Computed values

* monoclinic HfZrO4 (space group Pc, No. 7), defect pair of Hf-site Al and Zr-site La, ordered alloy: HSE06 (remark: the host may rearrange around Al_Hf–La_Zr(+1); a lower state of Al_Hf–La_Zr(+1) may be missing; Al_Hf–La_Zr can rearrange into a lower defect) total magnetization for charge state q = +1 1 μ_B
* β-Ga2O3 (space group C2/m), F on O's site next to S on O's site: HSE06 (remark: the host may rearrange around F_O–S_O(+5); F_O–S_O(+5) may not be converged) total magnetization for charge state q = +5 0 μ_B
* 4H-SiC (space group P63mc), Be on Si's site next to O on C's site: HSE06 total magnetization for charge state q = 0 0 μ_B
* 2H-WS2, defect pair of W-site Ta and a missing S atom: HSE06 total magnetization for charge state q = -1 0 μ_B